Simulation summary

Crystal  measured  Theory  Debye temperature (elastic) [K]
wurtzite gallium arsenide  GaAs (zincblende, F-43m): Debye temperature 355 K  PBEsol+D3(BJ)  328.1